Computed values

With DFT-PBEsol, we obtain for La3Ag3Si2Ge (space group P-6) (under biaxial strain of +0.5% in the (0001) plane) (remark: doubtful) an electronic DOS in a window of about ±0.2 eV centered on the Fermi energy of 0.182 states/eV per atom.